{"formula": "infinite-layer CuSrO2", "sg": "P4/mmm", "case": "-1.2% biaxial strain parallel to (100)", "xc": "MACE-MPA-0 (machine-learned potential)", "elastic strain energy [meV/atom]": 2.431, "direction-averaged in-plane stress σip (positive for tension) [GPa]": -2.444}